First-principles data

triclinic CaGe2O5, element: Ca, temperature: 1000, vacancies: 2 | PET-MAD, by classical dynamics (remark: an upper limit) | base-10 logarithm of the calcium tracer diffusivity D* (or its upper bound) at 1000 K and 2% vacancies on the Ca sublattice, by MD using a universal MLIP: -7.44 cm²/s | log₁₀ σ_Ca (ionic, 1000 K, 2% of Ca sites vacant, universal-potential MD, value or upper limit): -2.55 S/cm